Relaxed structures from a DFT study of Si on B's site at the perfect screw dislocation in BN (F-43m)

They can include metastable forms and reference structures, such as a clean host or a free molecule. Learned potentials proposed many of the starting structures, and made any amorphous part.

The defect in the dipole's cell (B287N288Si, net moment 1 μB), relaxed in r2SCAN:
576
Lattice="13.5706 -12.5353 1.2763 13.1723 12.5353 -1.2763 0 0 10.2107" pbc="T T T"
N 7.886 5.994 -0.607
B 9.377 6.5 -0.48
N 9.38 8.046 -0.458
N 10.879 3.885 -0.353
N 16.782 6.032 -0.354
B 18.258 6.563 -0.426
N 15.314 3.931 -0.271
B 12.354 4.418 -0.31
B 16.781 4.471 -0.323
N 12.348 5.981 -0.334
B 13.82 6.519 -0.309
N 13.815 8.082 -0.284
B 10.856 8.571 -0.339
B 15.283 8.622 -0.277
N 10.857 10.123 -0.251
N 13.87 1.822 -0.155
B 15.324 2.365 -0.188
N 15.267 10.189 -0.199
B 12.308 10.672 -0.169
N 12.471 -0.291 0.03
B 9.505 0.195 0.009
B 25.098 0.212 0.014
B 2.743 0.285 0.023
B 13.91 0.253 -0.017
B 16.91 -1.812 0.188
N 8.151 -0.384 0.244
B 7.048 0.39 0.243
N 2.71 1.853 0.167
B 4.161 2.4 0.25
N 11.045 -2.399 0.251
N 4.161 3.955 0.338
N 19.943 -2.334 0.448
B 19.949 -3.893 0.504
B 8.083 -1.856 0.481
N 7.13 1.866 0.505
N 22.009 3.912 0.52
B 5.64 4.479 0.456
B 21.989 2.359 0.553
B 7.133 6.538 0.599
B 6.571 -3.892 0.769
N 6.571 -2.332 0.815
B 21.462 -1.841 0.779
B 20.414 0.4 0.804
N 20.495 1.924 0.801
B 8.65 2.333 0.791
N 8.641 3.894 0.762
B 18.997 4.492 0.834
N 10.124 5.969 0.843
N 19.006 6.041 0.805
N 5.085 -4.413 0.867
N 17.525 3.958 0.943
B 10.13 4.411 0.864
B 11.603 6.497 0.92
B 16.037 6.546 0.945
N 11.602 8.054 0.948
N 21.537 -0.384 1.048
B 17.523 2.395 1.032
N 13.102 3.904 0.999
B 14.57 4.443 0.995
N 14.565 6.007 0.967
N 16.032 8.109 0.967
B 13.069 8.594 1.003
B 3.551 -1.805 1.084
N 11.659 1.797 1.079
N 16.071 1.851 1.113
B 13.118 2.338 1.08
N 13.059 10.158 1.084
B 14.512 10.703 1.121
N 25.855 -0.294 1.248
N 10.288 -0.319 1.342
N 14.661 -0.264 1.301
N 3.498 -0.233 1.253
N 19.05 -0.202 1.261
B 11.715 0.224 1.265
B 22.867 0.181 1.286
B 0.55 0.253 1.294
B 4.923 0.326 1.332
B 16.1 0.28 1.254
B 14.704 -1.832 1.431
N 11.88 -10.74 1.484
B 13.33 -10.197 1.479
B 13.265 -3.936 1.548
N 13.249 -2.374 1.468
N 17.685 -2.326 1.54
B 10.297 -1.877 1.525
N 4.908 1.881 1.523
N 13.304 -8.628 1.554
B 14.774 -8.088 1.559
N 14.765 -6.526 1.585
B 11.801 -6.03 1.632
B 16.24 -5.988 1.608
N 11.795 -4.474 1.603
N 16.231 -4.427 1.584
B 17.709 -3.893 1.624
B 19.153 -1.775 1.552
N 22.794 1.789 1.63
B 10.327 -8.115 1.692
N 10.32 -6.558 1.708
N 8.835 -2.416 1.702
B 6.367 2.413 1.706
N 19.214 -6.507 1.754
B 8.827 -3.945 1.775
N 6.389 3.947 1.78
N 20.705 -4.443 1.867
B 7.886 4.441 1.95
B 21.244 4.456 1.892
N 7.886 5.994 1.946
B 7.321 -5.984 1.959
N 7.327 -4.435 1.961
B 22.204 -3.951 2.049
N 22.217 -2.423 2.121
B 19.745 2.413 2.127
N 19.752 3.961 2.061
B 9.377 6.499 2.072
B 18.259 6.562 2.127
N 9.38 8.046 2.095
B 4.334 -3.893 2.203
N 9.427 1.779 2.227
N 10.879 3.885 2.199
B 12.353 4.418 2.243
B 16.782 4.471 2.229
N 12.348 5.981 2.218
N 16.782 6.032 2.2
B 13.82 6.519 2.244
B 10.856 8.572 2.211
N 4.317 -2.323 2.282
B 23.674 -1.888 2.3
B 5.786 -1.79 2.25
N 18.279 1.881 2.307
B 10.895 2.316 2.28
N 15.315 3.931 2.282
N 13.815 8.082 2.269
B 15.283 8.622 2.276
N 10.856 10.128 2.298
N 13.872 1.822 2.399
B 15.327 2.365 2.364
N 15.267 10.189 2.354
B 12.309 10.673 2.381
N 1.304 -0.262 2.529
N 23.674 -0.322 2.492
N 5.697 -0.203 2.532
B 13.912 0.253 2.537
B 18.303 0.321 2.475
N 12.472 -0.291 2.584
N 16.866 -0.234 2.571
B 9.505 0.196 2.562
B 25.095 0.22 2.563
B 2.744 0.285 2.576
N 14.081 -10.711 2.71
B 15.533 -10.166 2.744
N 15.462 -2.347 2.749
B 12.501 -1.856 2.721
B 16.923 -1.805 2.739
N 2.711 1.853 2.72
B 11.095 -10.216 2.834
N 15.519 -8.602 2.825
N 14.012 -4.451 2.835
B 15.483 -3.912 2.827
N 11.046 -2.4 2.804
N 8.151 -0.384 2.797
B 7.048 0.39 2.796
B 4.162 2.401 2.802
N 11.078 -8.644 2.906
B 12.555 -8.111 2.862
B 16.988 -8.062 2.879
N 12.546 -6.549 2.886
N 16.985 -6.505 2.907
B 14.021 -6.012 2.861
B 11.051 -3.954 2.891
N 4.162 3.955 2.891
B 9.572 -6.027 3.033
B 18.466 -5.977 2.982
N 9.573 -4.481 3.007
N 18.461 -4.418 2.96
N 19.95 -2.336 3.007
B 8.083 -1.856 3.034
B 22.019 2.332 3.034
B 5.64 4.479 3.008
B 19.95 -3.895 3.056
N 7.13 1.866 3.057
N 22.009 3.901 3.069
N 8.079 -6.529 3.163
B 7.133 6.536 3.152
B 6.572 -3.892 3.322
B 21.456 -1.859 3.331
N 20.503 1.869 3.337
B 8.65 2.333 3.344
N 8.641 3.894 3.315
N 5.085 -4.413 3.421
N 6.571 -2.331 3.369
B 10.13 4.411 3.417
B 19.005 4.481 3.378
N 10.124 5.968 3.396
N 19.009 6.034 3.356
N 17.529 3.954 3.493
B 14.569 4.443 3.547
N 14.564 6.007 3.52
B 11.603 6.497 3.472
B 16.036 6.545 3.497
N 11.601 8.055 3.5
N 16.032 8.109 3.52
B 3.551 -1.805 3.637
N 21.529 -0.386 3.568
B 20.421 0.386 3.564
N 11.659 1.797 3.632
B 13.117 2.338 3.632
B 17.533 2.395 3.578
N 13.101 3.904 3.551
B 13.069 8.594 3.555
N 13.058 10.159 3.635
N 16.079 1.851 3.663
B 14.512 10.704 3.673
N 25.855 -0.292 3.798
N 3.499 -0.233 3.806
N 19.072 -0.208 3.838
B 11.715 0.224 3.818
B 22.881 0.18 3.807
B 0.551 0.253 3.844
B 16.114 0.282 3.803
N 10.288 -0.319 3.895
N 14.669 -0.263 3.851
B 4.923 0.326 3.885
N 11.865 -10.735 4.029
B 13.324 -10.194 4.025
N 13.251 -2.373 4.02
B 14.708 -1.83 3.982
N 13.304 -8.627 4.106
B 14.774 -8.088 4.111
N 14.765 -6.526 4.137
N 16.232 -4.427 4.137
B 13.266 -3.935 4.1
N 17.691 -2.326 4.095
B 10.297 -1.878 4.077
B 19.162 -1.792 4.121
N 4.908 1.881 4.076
B 10.326 -8.118 4.24
B 11.801 -6.031 4.184
B 16.241 -5.988 4.161
N 11.796 -4.474 4.156
B 17.711 -3.895 4.176
N 22.801 1.783 4.151
N 10.32 -6.56 4.261
N 19.214 -6.507 4.306
B 8.827 -3.947 4.327
N 8.835 -2.417 4.254
B 6.367 2.413 4.259
N 6.389 3.947 4.333
N 20.705 -4.446 4.42
B 21.252 4.445 4.428
B 7.324 -5.992 4.507
N 7.327 -4.438 4.512
B 7.886 4.44 4.503
N 7.886 5.993 4.498
B 22.203 -3.955 4.602
N 19.758 3.948 4.609
B 9.377 6.498 4.625
N 9.38 8.044 4.647
N 22.214 -2.424 4.671
B 19.74 2.409 4.682
B 18.259 6.559 4.676
B 4.334 -3.893 4.755
N 4.317 -2.323 4.834
B 23.676 -1.895 4.847
B 5.785 -1.79 4.803
N 9.427 1.779 4.779
B 10.895 2.316 4.832
N 10.878 3.885 4.752
N 15.315 3.93 4.833
B 12.353 4.418 4.795
B 16.782 4.469 4.779
N 12.348 5.981 4.771
N 16.782 6.03 4.751
B 13.82 6.519 4.796
N 13.815 8.082 4.821
B 10.856 8.571 4.764
B 15.283 8.622 4.828
N 10.856 10.126 4.848
N 13.872 1.822 4.949
N 18.281 1.877 4.862
B 15.326 2.364 4.914
N 15.266 10.189 4.906
B 12.308 10.671 4.933
N 23.673 -0.332 5.03
B 18.299 0.317 5.046
N 1.304 -0.262 5.081
N 12.473 -0.291 5.135
N 5.696 -0.203 5.085
N 16.869 -0.236 5.126
B 9.505 0.195 5.114
B 25.101 0.215 5.11
B 2.744 0.285 5.128
B 13.914 0.253 5.087
N 14.081 -10.71 5.259
B 15.534 -10.166 5.294
N 15.463 -2.348 5.301
B 12.501 -1.856 5.273
B 16.925 -1.808 5.294
N 8.151 -0.384 5.35
B 7.048 0.39 5.348
N 2.71 1.853 5.272
B 11.104 -10.216 5.372
N 15.519 -8.602 5.376
B 12.557 -8.111 5.413
B 16.988 -8.063 5.431
N 12.546 -6.549 5.438
B 14.021 -6.012 5.413
N 14.012 -4.451 5.387
B 11.051 -3.954 5.443
B 15.484 -3.912 5.38
N 11.046 -2.4 5.356
B 4.161 2.4 5.355
N 4.161 3.954 5.443
N 11.08 -8.646 5.457
N 16.985 -6.506 5.46
B 18.466 -5.979 5.534
N 18.461 -4.42 5.513
B 22.042 2.319 5.525
B 9.572 -6.03 5.583
N 9.573 -4.483 5.56
B 19.95 -3.901 5.611
N 19.948 -2.341 5.562
B 8.082 -1.856 5.586
N 7.13 1.866 5.61
N 22.016 3.892 5.613
B 5.64 4.478 5.561
N 8.08 -6.536 5.712
B 7.133 6.535 5.706
B 6.572 -3.893 5.872
N 6.571 -2.332 5.92
B 21.458 -1.871 5.889
N 20.511 1.857 5.903
B 8.649 2.333 5.897
N 8.641 3.893 5.868
B 18.999 4.479 5.927
N 10.124 5.969 5.949
N 19.008 6.032 5.904
N 5.085 -4.415 5.972
N 17.526 3.952 6.044
B 10.13 4.411 5.97
B 11.603 6.497 6.025
B 16.037 6.545 6.049
N 21.531 -0.396 6.126
B 17.519 2.392 6.13
N 13.101 3.904 6.104
B 14.569 4.443 6.099
N 14.565 6.007 6.072
N 11.601 8.055 6.052
N 16.032 8.109 6.072
B 13.069 8.594 6.108
B 3.551 -1.805 6.189
B 20.421 0.37 6.155
N 11.659 1.797 6.184
N 16.071 1.849 6.211
B 13.117 2.338 6.184
N 13.058 10.159 6.187
B 14.512 10.703 6.225
N 25.854 -0.294 6.348
B 22.901 0.139 6.336
N 10.288 -0.319 6.447
N 14.666 -0.264 6.402
N 3.498 -0.233 6.358
N 19.07 -0.214 6.403
B 11.715 0.224 6.369
B 0.551 0.253 6.396
B 4.922 0.326 6.437
B 16.108 0.279 6.356
B 14.706 -1.832 6.534
N 11.878 -10.737 6.571
B 13.334 -10.195 6.572
N 13.25 -2.374 6.572
N 17.687 -2.329 6.649
B 10.297 -1.877 6.629
N 22.856 1.735 6.62
N 4.907 1.881 6.629
N 13.306 -8.628 6.657
B 14.775 -8.088 6.663
N 14.766 -6.526 6.69
B 11.802 -6.031 6.735
B 16.24 -5.989 6.713
N 11.795 -4.474 6.708
N 16.231 -4.428 6.69
B 13.266 -3.936 6.652
B 17.709 -3.897 6.73
B 19.162 -1.8 6.684
B 10.332 -8.119 6.787
N 10.32 -6.562 6.812
N 8.835 -2.417 6.806
B 6.367 2.413 6.812
N 19.213 -6.508 6.859
B 8.827 -3.946 6.878
N 6.389 3.947 6.886
N 20.704 -4.448 6.973
B 21.235 4.478 6.97
B 7.322 -5.987 7.052
N 7.327 -4.437 7.062
B 7.886 4.44 7.056
N 7.886 5.993 7.051
B 22.204 -3.957 7.156
N 22.214 -2.431 7.22
N 19.747 3.95 7.163
B 9.377 6.499 7.178
B 18.258 6.561 7.228
N 9.379 8.045 7.2
B 4.334 -3.894 7.307
N 9.427 1.778 7.332
B 19.679 2.403 7.253
N 10.879 3.885 7.305
B 12.353 4.418 7.348
B 16.781 4.47 7.333
N 12.348 5.981 7.323
N 16.782 6.03 7.303
B 13.82 6.519 7.349
B 10.856 8.571 7.317
N 4.317 -2.324 7.386
B 23.677 -1.897 7.404
B 5.786 -1.791 7.355
N 18.252 1.872 7.409
B 10.895 2.316 7.385
N 15.315 3.93 7.386
N 13.815 8.082 7.374
B 15.283 8.622 7.381
N 10.856 10.124 7.403
N 13.871 1.822 7.502
B 15.325 2.364 7.468
N 15.266 10.189 7.459
B 12.308 10.671 7.487
N 1.303 -0.262 7.633
N 23.675 -0.338 7.586
N 5.696 -0.203 7.638
B 13.911 0.252 7.639
B 18.292 0.294 7.614
N 12.471 -0.291 7.686
N 16.854 -0.241 7.676
B 9.505 0.195 7.666
B 25.098 0.211 7.667
B 2.743 0.285 7.681
N 14.08 -10.711 7.811
B 15.534 -10.167 7.847
B 12.5 -1.856 7.825
B 16.914 -1.813 7.846
N 2.71 1.853 7.825
B 11.147 -10.224 7.905
N 15.519 -8.603 7.929
N 14.011 -4.452 7.94
B 15.481 -3.915 7.933
N 11.045 -2.4 7.909
N 15.457 -2.351 7.853
N 8.151 -0.384 7.902
B 7.048 0.39 7.901
B 4.161 2.4 7.908
N 11.083 -8.65 8.007
B 12.562 -8.111 7.966
B 16.988 -8.063 7.984
N 12.547 -6.55 7.991
N 16.984 -6.507 8.012
B 14.022 -6.013 7.966
B 11.051 -3.953 7.995
N 4.161 3.954 7.996
B 9.575 -6.025 8.132
B 18.465 -5.979 8.087
N 9.573 -4.481 8.111
N 18.459 -4.422 8.066
N 19.94 -2.338 8.108
B 8.083 -1.856 8.138
Si 21.984 2.259 8.066
B 5.64 4.479 8.114
B 19.949 -3.899 8.163
N 7.13 1.866 8.163
N 22.004 3.98 8.168
N 8.075 -6.523 8.256
B 7.132 6.538 8.258
B 6.572 -3.893 8.424
B 21.456 -1.85 8.425
B 8.65 2.333 8.449
N 8.641 3.894 8.42
N 5.085 -4.415 8.524
N 6.571 -2.332 8.473
N 20.377 1.848 8.51
B 10.13 4.411 8.522
B 18.994 4.49 8.488
N 10.124 5.969 8.502
N 19.006 6.038 8.457
N 17.524 3.955 8.598
N 14.565 6.007 8.625
B 11.603 6.497 8.578
B 16.037 6.545 8.602
N 11.601 8.055 8.606
N 16.032 8.109 8.624
B 3.551 -1.805 8.741
N 21.529 -0.384 8.652
N 11.659 1.797 8.737
B 13.117 2.337 8.737
B 17.517 2.393 8.693
N 13.101 3.904 8.657
B 14.569 4.443 8.652
B 13.069 8.594 8.661
N 13.058 10.159 8.741
N 16.069 1.849 8.768
B 14.511 10.703 8.779
N 25.855 -0.295 8.902
N 3.498 -0.233 8.911
N 19 -0.248 8.949
B 22.884 0.127 8.946
B 11.715 0.224 8.922
B 16.1 0.278 8.909
N 10.288 -0.319 8.999
N 14.66 -0.265 8.954
B 0.55 0.252 8.95
B 4.922 0.326 8.99
B 20.373 0.342 8.976
N 11.87 -10.742 9.128
B 13.33 -10.197 9.131
N 13.248 -2.374 9.125
B 14.703 -1.832 9.087
N 13.304 -8.629 9.211
B 14.774 -8.089 9.217
N 14.764 -6.528 9.243
N 16.227 -4.432 9.243
B 13.266 -3.935 9.205
N 17.673 -2.341 9.201
B 10.297 -1.877 9.182
B 19.135 -1.804 9.223
N 4.907 1.881 9.182
B 10.349 -8.096 9.345
B 11.806 -6.026 9.289
B 16.238 -5.991 9.266
N 11.797 -4.472 9.261
B 17.703 -3.901 9.283
N 22.862 1.735 9.343
N 10.327 -6.552 9.364
N 19.213 -6.507 9.412
B 8.827 -3.946 9.431
N 8.835 -2.417 9.359
B 6.367 2.413 9.364
N 6.389 3.947 9.439
N 20.703 -4.444 9.525
B 7.32 -5.986 9.612
N 7.327 -4.437 9.616
B 7.886 4.441 9.608
B 21.23 4.475 9.566
B 22.202 -3.95 9.707
N 19.742 3.976 9.719
N 22.214 -2.424 9.775
B 19.703 2.44 9.82
B 4.334 -3.893 9.86
N 4.317 -2.324 9.939
B 5.785 -1.79 9.908
N 9.427 1.778 9.885
B 10.895 2.316 9.938
B 23.677 -1.897 9.964
N 18.257 1.88 9.975
N 1.303 -0.262 10.187
N 23.683 -0.347 10.154
N 5.696 -0.203 10.19
N 16.836 -0.24 10.233
B 18.261 0.294 10.162
N 14.079 -10.712 10.366
B 15.533 -10.167 10.401
N 15.455 -2.352 10.407
B 12.5 -1.856 10.379
B 11.127 -10.225 10.503
N 15.518 -8.603 10.483
B 12.559 -8.111 10.522
B 16.988 -8.063 10.537
N 12.546 -6.55 10.544
B 14.021 -6.013 10.519
N 14.01 -4.452 10.493
B 11.051 -3.953 10.549
B 15.48 -3.915 10.486
N 11.079 -8.647 10.564
N 16.984 -6.506 10.565
B 18.466 -5.978 10.64
N 18.459 -4.42 10.618
B 9.573 -6.024 10.693
N 9.573 -4.48 10.665
N 8.076 -6.522 10.824
